Compound & Space group & System & Theory & Remark & Result \\
\hline
Li2CdTl & F-43m & - & LDA & without LO-TO splitting & highest zone-center phonon 312 cm-1 \\
BaBiN3 & Pm-3m & - & MACE-MPA-0 (machine-learned potential) & - & longitudinal speed of sound in a polycrystal 4.249 km/s; transverse speed of sound in a polycrystal 2.418 km/s; elastic Debye temperature 304.9 K \\
α-BeO & - & -3.6% strain along [1-100], no Poisson relaxation & HSE & - & electron effective mass 0.60 m_e \\
Ba$_{6}$HgIn$_{3}$Zn$_{2}$ & Immm & sheared by +6.75% between the [010] and [100] axes & rev-vdW-DF2 & - & density of states within about 0.4 eV of the Fermi level 0.764 states/eV per atom \\
CoSe$_{4}$Ti$_{2}$ & C2/m & - & MACE-MPA-0 (machine-learned potential) & - & volume 18 Å³/atom \\
In$_{5}$Ni$_{2}$Zr & I4/mmm & under biaxial strain of +1.5% in the (001) plane, other dimensions fixed & LAK & - & calculated band gap 0.0 eV \\
Co$_{6}$Rh & C2/m & - & TM & - & magnetic moment 1.6 μB/atom \\
InSeTl & C2/m & - & GGA-PBEsol & - & volume 28 Å³/atom \\
Po$_{3}$TeY$_{4}$ & Pm-3m & - & MS2 & - & volume 30 Å³/atom \\
Ag$_{2}$Cu$_{7}$ & Immm & - & optPBE-vdW & doubtful: it includes the strain energy of another functional's geometry & formation energy 0.1 eV/atom \\
ordered CdS0.2Se0.2Te0.6 & Cm, monoclinic & - & PBE0 & - & calculated band gap 1.8 eV \\
CsH$_{2}$O$_{8}$P$_{2}$Sc & P2$_{1}$/c & under uniaxial strain of +4.5% in the [100] direction & vdW-DF-C09 & doubtful: the result may have an error that comes from the set-up or the analysis & electron effective mass 2.99 m_e \\
Nb$_{2}$Se$_{3}$ & P2$_{1}$/m & sheared by +1.5% between the [001] and [010] axes & GFN1-xTB (tight binding) & - & density of states within about 0.2 eV of the Fermi level 0.996 states/eV per atom; energy relative to the unstrained cell 0.437 meV/atom; shear stress 0.520 GPa \\
C10H7F2N3O & P-1 & at 1 GPa & rVV10 & doubtful & hole mass (harmonic mean over directions) 1.988 m_e \\
AsBa$_{2}$Ge$_{2}$P$_{3}$ & C2 & under uniaxial strain of -1.6% in the [001] direction & M11 & - & calculated smallest direct gap 5.239 eV \\
AlNiTi$_{6}$ & Pm-3 & - & LDA & - & volume 15 Å³/atom \\
InRh$_{3}$Zn$_{2}$ & P4/mmm & - & GGA-PBEsol & without LO-TO splitting & highest zone-center phonon 223 cm-1 \\
Ge$_{4}$NiPt$_{3}$ & Pm & - & r2SCAN+rVV10 & - & formation energy -0.4 eV/atom \\
MoWAl2Co4 & Amm2 & - & MACE-MPA-0 (machine-learned potential) & - & formation energy -0.1 eV/atom \\
Ni$_{2}$W & C2/m & - & GGA-PBEsol & - & elastic Debye temperature 398.2 K \\
CuGe$_{2}$LuNi & I-4m2 & - & MACE-MPA-0 (machine-learned potential) & without LO-TO splitting & highest zone-center phonon 238 cm-1 \\
MgMnO$_{6}$Te & P312 & - & r²SCAN & not the ground state; without LO-TO splitting & highest zone-center phonon 706 cm-1 \\
SnTaO3 & C2 & +1.6% biaxial strain in the (100) plane, other dimensions held & r²SCAN & - & energy relative to the unstrained cell 3.252 meV/atom; mean in-plane stress, positive in tension 2.272 GPa \\
CoCr$_{8}$ & I4/mmm & - & r²SCAN & - & density of states within about 0.2 eV of the Fermi level 0.784 states/eV per atom; spin polarisation near the Fermi level 17.78 %; largest spin moment on one atom 1.721 μB \\